| Crystal | Case | Theory | Remark | Result |
|---|---|---|---|---|
| a-SiO2 with a free-OH surface coverage of 1.4 groups/nm² | etch step (*O)2SiF2 + HF(g) + NH3(g) → (*O)SiF3 + *OH + NH3(g) (HF breaking the Si-O back bond, with NH3 as the proton's relay; once the site has reacted with 1 HF), at the Si that starts bonded to F at 1.58, F at 1.58, O at 1.59 and O at 1.61 Å, whose 1.59 Å bond breaks, 1.45 nm² cell | HSE06-D3(BJ)//r2SCAN+rVV10 | one patch of a glass that a learned potential made; one site of one small amorphous model; the surface is metastable, as it has a lower form | computed initial thin-slab band gap including surface states 7.12 eV; pre-reaction highest occupied energy level of the slab with respect to vacuum -9.14 eV; lowest unoccupied orbital energy of the initial slab on the absolute vacuum scale -2.01 eV |
| slab of Ge(111) whose top-layer atoms are each capped with one H | etch step (*Ge)SiBr3 → *GeBr + SiBr2(g) (SiBr2 leaving), 1.25 nm² cell | HSE06-D3(BJ)//r2SCAN+rVV10 | its k-points omit Γ, so the gap may be too wide | computed initial thin-slab band gap including surface states 1.82 eV; pre-reaction highest occupied energy level of the slab with respect to vacuum -5.15 eV; lowest unoccupied orbital energy of the initial slab on the absolute vacuum scale -3.33 eV; computed thin-slab band gap including surface states after the reaction step and removal of any gaseous product 1.82 eV; top of the slab's occupied states relative to vacuum at the end of the step, with any evolved gas removed -5.16 eV; vacuum-referenced energy of the slab's lowest unoccupied state after reaction and desorption of any volatile product -3.34 eV |
| otherwise clean AlN(10-10) | reaction Zn(C2H5)2(g) + NH2* → NH(ZnC2H5)* + C2H6(g) (exchange with a surface group; the two bonds swap partners) at a surface Al atom, a neighbouring N bears H, 1.23 nm² cell | HSE06-D3(BJ)//r2SCAN+rVV10 | its k-points omit Γ, so the gap may be too wide | computed band gap of the thin slab before the reaction step (surface states included) 3.99 eV; vacuum-aligned highest occupied eigenvalue of the initial slab -6.09 eV; position of the initial slab's lowest empty electronic state relative to E_vac -2.10 eV; computed thin-slab band gap including surface states after the reaction and removal of any gaseous product 3.54 eV; top of the slab's occupied states referenced to vacuum after the step once any gaseous product has left -5.64 eV; E_LUMO − E_vac of the slab after reaction, with any gaseous byproduct removed -2.10 eV |
| a-Si3N4 surface at coverages of 4.3 nm⁻² for NH2 and 4.3 nm⁻² for NH | etch step (*N)2SiF2 + HCl(g) → (*N)SiClF2 + *NH (HCl breaking the Si-N back bond; once the site has reacted with 1 HF), at the Si that starts bonded to F at 1.59, F at 1.60, N at 1.71 and N at 1.73 Å, whose 1.71 Å bond breaks, 1.16 nm² cell | r2SCAN+rVV10 | one patch of a glass that a learned potential made; one site of one small amorphous model; the surface is metastable, as it has a lower form | computed initial thin-slab band gap including surface states 3.90 eV |
| otherwise clean 2×1-reconstructed Si(001) surface | reaction CH3* + H* → CH4(g) (recombinative desorption) at facing atoms of two dimer rows (Si-CH3 and Ge-H), 2.36 nm² cell | HSE06-D3(BJ)//r2SCAN+rVV10 | a bare dimer is flat rather than buckled in some state; its k-points omit Γ, so the gap may be too wide | computed band gap of the thin slab before the reaction step (surface states included) 0.94 eV; vacuum-aligned highest occupied eigenvalue of the initial slab -5.24 eV; position of the initial slab's lowest empty electronic state relative to E_vac -4.30 eV; computed E_gap (thin slab, incl. surface states, TS) 0.80 eV; computed thin-slab band gap including surface states after the reaction and removal of any gaseous product 0.95 eV; top of the slab's occupied states referenced to vacuum after the step once any gaseous product has left -5.48 eV |
| (2×1) Si(100) with one chlorine atom chemisorbed on each atom of the surface dimers | etch step (*O)(*Si)(*SiCl)SiCl + HCl(g) → (*O)(*Si)SiCl2 + *SiHCl (HCl breaking the Si-Si dimer bond; O inserted in one of its back bonds), 1.18 nm² cell | HSE06-D3(BJ)//r2SCAN+rVV10 | its k-points omit Γ, so the gap may be too wide | computed initial thin-slab band gap including surface states 2.16 eV; pre-reaction highest occupied energy level of the slab with respect to vacuum -6.61 eV; lowest unoccupied orbital energy of the initial slab on the absolute vacuum scale -4.45 eV; computed thin-slab band gap including surface states after the reaction step and removal of any gaseous product 2.16 eV; top of the slab's occupied states relative to vacuum at the end of the step, with any evolved gas removed -6.56 eV; vacuum-referenced energy of the slab's lowest unoccupied state after reaction and desorption of any volatile product -4.40 eV |
| clean α-Al2O3(1-102) surface | etch step COF2(g) → COF (on 1 Al and 1 O) + F (on 1 Al) (COF2 breaking its C-F bond), 1.22 nm² cell | HSE06-D3(BJ)//r2SCAN+rVV10 | - | computed initial thin-slab band gap including surface states 5.74 eV; pre-reaction highest occupied energy level of the slab with respect to vacuum -7.38 eV; lowest unoccupied orbital energy of the initial slab on the absolute vacuum scale -1.64 eV; computed band gap of the thin slab with adsorbed products, including surface states 5.72 eV |
| otherwise H-covered diamond(111) | reaction F* + H* → HF(g) (recombinative desorption) at two neighbouring top atoms (C-F and C-H), 0.88 nm² cell | HSE06-D3(BJ)//r2SCAN+rVV10 | its k-points omit Γ, so the gap may be too wide | computed band gap of the thin slab before the reaction step (surface states included) 3.78 eV; vacuum-aligned highest occupied eigenvalue of the initial slab -4.77 eV; position of the initial slab's lowest empty electronic state relative to E_vac -0.98 eV |
| fluorinated monoclinic ZrO2(-111), with 18.0 F per nm² | etch step *ZrF4 + *O + HF(g) + HF(g) → *ZrF4-F + *O-H + HF(g) (HF splitting its H-F bond over ZrF4 and O, with a second HF as the proton's relay), at a site with one Zr that starts bonded to O at 1.97, O at 1.99, O at 2.24, F at 2.02, F at 2.07, F at 2.16 and F at 2.36 Å, 1.33 nm² cell | HSE06-D3(BJ)//r2SCAN+rVV10 | the surface is metastable, as it has a lower form | computed thin-slab band gap including surface states after the reaction step and removal of any gaseous product 5.76 eV; top of the slab's occupied states relative to vacuum at the end of the step, with any evolved gas removed -10.62 eV |